First-principles data

| Crystal | System | Functional | Remark | Result |
|---|---|---|---|---|
| amorphous In-Zn oxide (In:Zn = 5:1) | In atom (bonded to 5 O; to 6 O without the defect; 2.66 Å from the defect) at an O vacancy (charge +2; the missing O was bonded to 4 In; nearest metals In at 2.3 Å, In at 2.7 Å, In at 2.7 Å, In at 2.9 Å and In at 3.5 Å) | HSE06 on r²SCAN geometries | such values missed their lab check, which had only other elements; a learned potential made the glass; includes a lasting rearrangement of the glass | QCC C_Q for In-115 239 MHz |
| amorphous In-Ga-Zn oxide (In:Ga:Zn = 3:2:1) | In atom (bonded to 6 O at 2.10 to 2.25 Å), defect-free, quenched sample 4 | r2SCAN | such values missed their lab check, which had only other elements; a learned potential made the glass | QCC C_Q for In-115 -169 MHz; η (EFG) 0.86 |
| In-Zn-O in the amorphous phase (In:Zn at. ratio 2:1) | In atom (bonded to 5 O; 2.64 Å from the defect) at interstitial H (charge +1; as a hydroxyl; nearest metals In at 2.6 Å, In at 2.6 Å, In at 2.7 Å, Zn at 2.8 Å and Zn at 2.9 Å) | r2SCAN | such values missed their lab check, which had only other elements; a learned potential made the glass | QCC C_Q for In-115 -339 MHz; η (EFG) 0.88 |